Crystal & Space group & System & Theory & CBM depth below vacuum [eV] \\
\hline
TlBiTe2 & R-3m & (0001) surface, ending in half a plane of Tl over Te, from the bulk band edges & HSE06 & 3.35 \\